Calculations on an In atom (bonded to 5 O and 1 H; to 6 O without the defect; 2.05 Å from the defect) at an O vacancy holding one H (charge -1; as H on metal; the missing O was bonded to 4 In; nearest metals In at 2.0 Å, In at 2.2 Å, In at 2.3 Å, In at 2.6 Å and Zn at 3.5 Å) in amorphous oxide of In and Zn in the atomic ratio 2:1 with DFT-r2SCAN (remark: not checked against measurements; a learned potential made the glass; it may ionize in a larger cell; metals trap two of the electrons, and in HSE06 such forms are almost never as stable as charge +1; without the cell's charged background, about 0.2 eV higher per unit of positive charge; with the core hole its sign may differ) yield an initial-state ΔBE(In 1s) vs. the In mean in the defect-free film of 0.23 eV and an initial-state In 1s core-level shift (CLS) from the same atom's binding energy in the pristine structure of 0.20 eV.

Calculations on an In atom (neighbours O at 2.12, 2.15, 2.20 and 2.23 Å; H at 1.85 Å; nearest metal In at 3.30 Å; 1.85 Å from the defect) at an O vacancy holding one H (charge +1; as H on metal; the missing O was bonded to 2 In and 2 Ga; nearest metals Ga at 2.1 Å, In at 2.2 Å, Ga at 2.4 Å, In at 2.9 Å and In at 3.4 Å) in amorphous oxide of In and Ga in the atomic ratio 1:1 with DFT-r2SCAN (remark: not checked against measurements; a learned potential made the glass; the structure isn't a minimum in HSE06; without the cell's charged background, about 0.2 eV higher per unit of positive charge; with the core hole its sign may differ) yield an initial-state ΔBE(In 1s) vs. the In mean in the defect-free film of 0.75 eV and an initial-state In 1s core-level shift (CLS) from the same atom's binding energy in the pristine structure of 0.38 eV.

With DFT-r2SCAN, we obtain for an In atom (bonded to 6 O; 2.64 Å from the defect) at interstitial H (charge -1; as a hydroxyl; nearest metals In at 2.5 Å, In at 2.6 Å, In at 2.6 Å, In at 2.7 Å and In at 3.0 Å) in amorphous In2O3 (remark: not checked against measurements; a learned potential made the glass; it may ionize in a larger cell; metals trap two of the electrons, and in HSE06 such forms are almost never as stable as charge +1; includes a lasting rearrangement of the glass; without the cell's charged background, about 0.2 eV higher per unit of positive charge; with the core hole its sign may differ) an initial-state ΔBE(In 1s) vs. the In mean in the defect-free film of 0.06 eV and an initial-state In 1s core-level shift (CLS) from the same atom's binding energy in the pristine structure of 0.28 eV.

With DFT-r2SCAN, we obtain for an In atom (bonded to 5 O; 2.84 Å from the defect) at interstitial H (charge -1; as H on metal; nearest metals In at 1.8 Å, In at 2.2 Å, In at 2.8 Å, In at 3.0 Å and In at 3.3 Å) in amorphous oxide of In and Zn in the atomic ratio 5:1 (remark: not checked against measurements; a learned potential made the glass; the structure isn't a minimum in HSE06; usually not the lowest form at this charge; without the cell's charged background, about 0.2 eV higher per unit of positive charge; with the core hole its sign may differ) an initial-state ΔBE(In 1s) vs. the In mean in the defect-free film of -0.22 eV and an initial-state In 1s core-level shift (CLS) from the same atom's binding energy in the pristine structure of 0.02 eV.

Calculations on an In atom (bonded to 5 O; to 6 O without the defect; 1.86 Å from the defect) at an O vacancy with one H 3.4 Å away (charge -1; as H on metal; the missing O was bonded to 3 In and 1 Zn; the metals nearest to the vacant site are Zn at 1.6 Å, In at 1.9 Å, In at 1.9 Å, In at 2.8 Å and In at 3.4 Å) in amorphous In-Zn oxide (In:Zn = 1:1) with DFT-r2SCAN (remark: not checked against measurements; a learned potential made the glass; it may ionize in a larger cell; metals trap two of the electrons, and in HSE06 such forms are almost never as stable as charge +1; without the cell's charged background, about 0.2 eV higher per unit of positive charge; with the core hole its sign may differ) yield an initial-state ΔBE(In 1s) vs. the In mean in the defect-free film of 0.44 eV and an initial-state In 1s core-level shift (CLS) from the same atom's binding energy in the pristine structure of 0.31 eV.